{"compound": "Ca2NiO3F", "space_group": "P4/nmm, #129", "method": "DFT (PBEsol)", "polycrystalline transverse sound velocity [km s⁻¹]": 3.342, "θ_D from elastic constants [K]": 492.4}
{"compound": "BAl3P3As", "space_group": "P3m1, #156", "method": "DFT (PBEsol)", "polycrystalline transverse sound velocity [km s⁻¹]": 4.019, "θ_D from elastic constants [K]": 501.3}
{"compound": "Ag5Cu2Au", "space_group": "Amm2, #38", "method": "MACE-MPA-0 (machine-learned potential)", "polycrystalline transverse sound velocity [km s⁻¹]": 1.542, "θ_D from elastic constants [K]": 202.8}
{"compound": "TiNbSb", "space_group": "Pnma", "method": "DFT (r2SCAN)", "polycrystalline transverse sound velocity [km s⁻¹]": 2.822, "θ_D from elastic constants [K]": 350.4}
{"compound": "VAl2Fe", "space_group": "Cccm, #66", "method": "SevenNet-0 (machine-learned potential)", "remark": "doubtful: it relaxed to a cell whose proportions differ from the given one's by over 8%", "polycrystalline transverse sound velocity [km s⁻¹]": 2.838, "θ_D from elastic constants [K]": 401.7}
{"compound": "SrMnAs", "space_group": "P4/nmm, #129", "system": "at 4.5 GPa", "method": "hybrid DFT (HSE06)", "remark": "doubtful: it relaxed to a cell whose proportions differ from the given one's by over 8%", "polycrystalline transverse sound velocity [km s⁻¹]": 2.755, "θ_D from elastic constants [K]": 322.6}
{"compound": "NbPtAg3Pd", "space_group": "P1, #1", "method": "SevenNet-0 (machine-learned potential)", "polycrystalline transverse sound velocity [km s⁻¹]": 1.738, "θ_D from elastic constants [K]": 228.2}
{"compound": "Ta4VW", "space_group": "Pmma, #51", "method": "PET-OMat-S (machine-learned potential)", "polycrystalline transverse sound velocity [km s⁻¹]": 1.666, "θ_D from elastic constants [K]": 217.6}
{"compound": "Cd3STe2", "space_group": "Imm2, #44", "system": "on the lattice of Hg3STe2", "method": "DFT (PBEsol)", "polycrystalline transverse sound velocity [km s⁻¹]": 1.667, "θ_D from elastic constants [K]": 176.8}
{"compound": "Cu2SiS2Te", "space_group": "Imm2", "system": "on the lattice of Cu2GeS2Te", "method": "DFT (PBEsol)", "polycrystalline transverse sound velocity [km s⁻¹]": 2.663, "θ_D from elastic constants [K]": 323.0}
{"compound": "Ag2HgSiSe2Te2", "space_group": "Pm", "method": "PET-MAD-S 1.6 (machine-learned potential)", "polycrystalline transverse sound velocity [km s⁻¹]": 1.448, "θ_D from elastic constants [K]": 158.8}
{"compound": "YCoC", "space_group": "P42/mmc, #131", "method": "DFT (r2SCAN)", "polycrystalline transverse sound velocity [km s⁻¹]": 3.378, "θ_D from elastic constants [K]": 452.1}
{"compound": "TaIr3", "space_group": "R-3m, #166", "method": "DFT (r2SCAN)", "polycrystalline transverse sound velocity [km s⁻¹]": 3.150, "θ_D from elastic constants [K]": 423.9}
{"compound": "RbInP", "space_group": "C2/m, #12", "method": "DFT (PBEsol)", "polycrystalline transverse sound velocity [km s⁻¹]": 2.067, "θ_D from elastic constants [K]": 223.9}
{"compound": "MgTiZnGa", "space_group": "Pmmm, #47", "method": "DFT (PBEsol)", "polycrystalline transverse sound velocity [km s⁻¹]": 3.366, "θ_D from elastic constants [K]": 442.7}
{"compound": "Sr4PSbICl", "space_group": "P-1, #2", "system": "P-1 order", "method": "SevenNet-l3i5+D3(BJ) (machine-learned potential)", "polycrystalline transverse sound velocity [km s⁻¹]": 1.788, "θ_D from elastic constants [K]": 183.0}
{"compound": "Mo2FeGaN", "space_group": "P4/mmm, #123", "method": "DFT (r2SCAN)", "polycrystalline transverse sound velocity [km s⁻¹]": 3.632, "θ_D from elastic constants [K]": 517.0}
{"compound": "Ag2CdGeTe3S", "space_group": "Cm, #8", "system": "Cm order with 50% unlike pairs", "method": "PET-OMat-S (machine-learned potential)", "polycrystalline transverse sound velocity [km s⁻¹]": 1.540, "θ_D from elastic constants [K]": 164.8}
{"compound": "Mg2Sc2Mn", "space_group": "I4/mmm, #139", "method": "DFT (PBEsol)", "polycrystalline transverse sound velocity [km s⁻¹]": 3.092, "θ_D from elastic constants [K]": 378.9}
{"compound": "Zn2Si2P3Sb", "space_group": "C2, #5", "system": "on the lattice of Zn2Si2As3Sb", "method": "DFT (PBEsol)", "polycrystalline transverse sound velocity [km s⁻¹]": 3.403, "θ_D from elastic constants [K]": 393.5}
{"compound": "Ni9ZnSn2", "space_group": "P4/mmm", "method": "DFT (r2SCAN)", "polycrystalline transverse sound velocity [km s⁻¹]": 2.971, "θ_D from elastic constants [K]": 431.2}
{"compound": "CaNb2Se6", "space_group": "C2/m, #12", "method": "DFT (PBEsol)", "polycrystalline transverse sound velocity [km s⁻¹]": 1.535, "θ_D from elastic constants [K]": 171.2}
{"compound": "Cd3Zn4Te7", "space_group": "Cm, #8", "method": "DFT (PBEsol)", "polycrystalline transverse sound velocity [km s⁻¹]": 1.810, "θ_D from elastic constants [K]": 193.2}
{"compound": "Y3LuS4Te2", "space_group": "P-1, #2", "system": "P-1 order with 43% unlike pairs", "method": "PET-OMAD-S+D3(BJ) (machine-learned potential)", "polycrystalline transverse sound velocity [km s⁻¹]": 2.180, "θ_D from elastic constants [K]": 239.6}
{"compound": "LuSc2InN4", "space_group": "P2/m", "method": "DFT (PBEsol)", "polycrystalline transverse sound velocity [km s⁻¹]": 4.200, "θ_D from elastic constants [K]": 604.0}
{"compound": "Al5PAs3Sb", "space_group": "C222, #21", "system": "C2 order with 40% unlike pairs", "method": "MACE-MPA-0 (machine-learned potential)", "polycrystalline transverse sound velocity [km s⁻¹]": 3.097, "θ_D from elastic constants [K]": 358.2}
{"compound": "C2H10N2OSe3W", "space_group": "P21/c, #14", "method": "rVV10", "polycrystalline transverse sound velocity [km s⁻¹]": 1.572, "θ_D from elastic constants [K]": 226.0}
{"compound": "hafnium titanate", "space_group": "Pm, #6", "method": "DFT (PBEsol)", "polycrystalline transverse sound velocity [km s⁻¹]": 3.492, "θ_D from elastic constants [K]": 537.4}
{"compound": "La3Al15Ge5O37", "space_group": "Cc", "method": "DFT (PBEsol)", "remark": "doubtful: the cell isn't fully relaxed", "polycrystalline transverse sound velocity [km s⁻¹]": 3.472, "θ_D from elastic constants [K]": 531.3}
{"compound": "TiTa2NiAl8", "space_group": "Fmmm", "system": "Fmmm order with 100% unlike pairs", "method": "PET-OMat-S (machine-learned potential)", "polycrystalline transverse sound velocity [km s⁻¹]": 3.248, "θ_D from elastic constants [K]": 431.3}
{"compound": "C4H4Cl2HgN2", "space_group": "C2/c, #15", "method": "r2SCAN+D3(BJ)", "polycrystalline transverse sound velocity [km s⁻¹]": 1.214, "θ_D from elastic constants [K]": 173.3}
{"compound": "Pb2HgS2Te", "space_group": "Cm", "method": "DFT (PBEsol)", "polycrystalline transverse sound velocity [km s⁻¹]": 1.452, "θ_D from elastic constants [K]": 158.1}